| Crystal | System | Method | Remark | Decades of uptake selectivity, oxidised Ru over SiO2, at 150 °C | Decades of uptake selectivity, oxidised Ru over SiO2, at 250 °C | Decades of uptake selectivity, oxidised Ru over SiO2, at 350 °C |
|---|---|---|---|---|---|---|
| disordered RuO2 layer on Ru(0001), with 3.8 OH per nm² (a model of ruthenium's native oxide) versus amorphous SiO2 with 4.1 OH per nm² | initial uptake of tetrakis(dimethylamido)molybdenum with no inhibitor, precursor at 10 Pa | transition-state theory on optB88-vdW//r²SCAN+rVV10 (no better than guessing on published processes) | r2SCAN+rVV10 missed its lab check on sticking probabilities; first steps on ideal surfaces, not a film's selectivity; one patch of a glass that a learned potential made; the slab has a lower form; this approach missed its lab check on selectivity; uptake on SiO2 may be too high; uptake on oxidised Ru may be too high | 0.0 | 0.0 | 0.0 |